crystal; symmetry; case; functional; remark; formation energy [eV]
SrUSe2O8; P-1; neutral O vacancy (site 2 of 8), 24-atom cell, from the pure elements; hybrid DFT (HSE06); doubtful: it includes the strain energy of another functional's geometry; 3.56
Sc4GaAl2N7; Cm; neutral N vacancy (site 3 of 7), 28-atom cell, from the pure elements; DFT (r2SCAN); -; 3.36
Ca2Pt7CuP3; I-4m2; neutral Cu interstitial, 26-atom cell, from the pure elements; hybrid DFT (HSE06); doubtful: it includes the strain energy of another functional's geometry; 0.47
monoclinic HfTiWGe6; P2; neutral Ge vacancy (next to 5 Ge, 1 Hf, 1 Ti and 3 W), 36-atom host supercell, chemical potentials taken from the elemental phases; r2SCAN+SOC; doubtful: it includes the strain energy of another functional's geometry; 1.19
L12 uranium trialuminide; -; neutral Al vacancy, supercell size: 32 atoms, chemical potential limit: U-rich; DFT (PBEsol); -; 2.31
orthorhombic K3Ta2NbO9; Cmmm; neutral F interstitial, 30-atom host supercell, chemical potentials taken from the elemental phases; optB88-vdW; doubtful: it includes the strain energy of another functional's geometry; 0.79
tetragonal TaVW4; P4/mmm; neutral Ta on the W site (next to 4 Ta, 1 V and 9 W), 24-atom host supercell, chemical potentials taken from the elemental phases; LAK; doubtful: it includes the strain energy of another functional's geometry; 0.42
monoclinic In3Ga4AlAs8; Cm; neutral interstitial In, 32-atom host supercell, chemical potentials taken from the elemental phases; PBEsol+D3(BJ); doubtful: it includes the strain energy of another functional's geometry; 2.49
orthorhombic MnFeB2; Amm2; neutral Fe on the Mn site, 24-atom host supercell, chemical potentials taken from the elemental phases; PET-OMat-S (machine-learned potential); -; 0.28
rhombohedral Ba2BiNbO6; R3; neutral Ba vacancy (site 1 of 2), 30-atom host supercell, chemical potentials taken from the elemental phases; MACE-MPA-0 (machine-learned potential); -; 5.16
Ca2Ni3P4; P-4m2; neutral Ni-on-P antisite (5-fold site), 36-atom cell, from the pure elements; DFT (PBEsol); -; 2.25
trigonal Hf4TiS10; P-3m1; neutral S vacancy (site 2 of 5), 45-atom host supercell, chemical potentials taken from the elemental phases; MACE-MPA-0+D3(BJ) (machine-learned potential); -; 1.79
In4Ga3As6Sb; R3m; neutral Ga vacancy (next to 3 As and 1 Sb), 42-atom cell, from the pure elements; SevenNet-l3i5 (machine-learned potential); -; 1.78
Ti3Te2; I4/mmm; neutral Te vacancy, 45-atom cell, Ti-rich; rVV10; -; 1.10
hexagonal V2Ru3Ir3; P-6m2; neutral vanadium on the Ru site, 24-atom host supercell, chemical potentials taken from the elemental phases; optB88-vdW; doubtful: it includes the strain energy of another functional's geometry; -0.59
Hf3ZrC4; Pm-3m; neutral Hf vacancy, 32-atom cell, from the pure elements; DFT (PBEsol); doubtful: the cell's symmetry or starting geometry may have kept it from a lower structure; 9.45
orthorhombic La4As2TeS; Imma; neutral La vacancy (next to 3 As, 1 S and 2 Te), 32-atom host supercell, chemical potentials taken from the elemental phases; DFT (r2SCAN); -; 3.19
monoclinic Pd3AuTe8; C2/m; neutral Pd vacancy (site 2 of 2), 36-atom host supercell, chemical potentials taken from the elemental phases; vdW-DF2; doubtful: it includes the strain energy of another functional's geometry; 1.13
rhombohedral In5N3P2; R3m; neutral N vacancy (site 1 of 3), 30-atom host supercell, chemical potentials taken from the elemental phases; DFT (PBEsol); doubtful: it relaxed to a cell whose proportions differ from the given one's by over 8%; 1.26
PbSnSSe; P2/m; neutral Se-on-Sn antisite (next to 4 S and 2 Se), 32-atom cell, from the pure elements; r2SCAN-L; doubtful: it includes the strain energy of another functional's geometry; 2.09
orthorhombic Ga2Al2AsSb3; Pmm2; neutral Sb on the As site, 32-atom host supercell, chemical potentials taken from the elemental phases; DFT (PBEsol); -; 0.43
monoclinic Mg7In; C2/m; neutral In on the Mg site (next to 12 Mg), supercell size: 32 atoms, chemical potential limit: In-rich; hybrid DFT (HSE06); doubtful: it includes the strain energy of another functional's geometry; -0.42
rhombohedral HfTa2VC3; R3m; neutral Ta vacancy (site 1 of 2), 28-atom host supercell, chemical potentials taken from the elemental phases; DFT (PBEsol); -; 4.65
cubic Rb2OsF6; Fm-3m; neutral Os vacancy, 36-atom host supercell, chemical potentials taken from the elemental phases; DFT (r2SCAN); doubtful: the reference from which the result counts may be unsound; 5.02
LiHAlPO5; P-1; neutral Li-on-Al antisite (site 1 of 2), 36-atom cell, from the pure elements; DFT (PBEsol); -; 7.71
tetragonal PtAu2Zn; P4/mmm; neutral Zn on the Pt site, 32-atom host supercell, chemical potentials taken from the elemental phases; DFT (PBEsol); doubtful; 0.29
La3Al2I2; P-1; neutral Al-on-I antisite (next to 1 I and 4 La), 28-atom cell, from the pure elements; hybrid DFT (HSE06); doubtful: it includes the strain energy of another functional's geometry; 3.98
hexagonal Hf3Zr3CoSb2; P-62m; neutral Sb vacancy, 27-atom host supercell, chemical potentials taken from the elemental phases; DFT (PBEsol); -; 4.31
La2CN3Cl; Cmmm; neutral Cl vacancy, 28-atom cell, from the pure elements; DFT-LDA; doubtful: it includes the strain energy of another functional's geometry; 4.79
hexagonal CaMg14Zr; P-6m2; neutral Ca on the Mg site (next to 2 Ca and 10 Mg), 32-atom host supercell, chemical potentials taken from the elemental phases; PET-OMat-S (machine-learned potential); -; 0.40
monoclinic Nb4AsP3; Pc; neutral Nb vacancy (next to 2 As and 4 P), 32-atom host supercell, chemical potentials taken from the elemental phases; DFT (r2SCAN); -; 4.40
trigonal VMoC; P3m1; neutral Mo vacancy, 27-atom host supercell, chemical potentials taken from the elemental phases; PET-OMat-S (machine-learned potential); -; 3.47